When AgRbBi2S4 [C2] is calculated with hybrid DFT (HSE06), the calculated electronic band gap is 1.88 eV.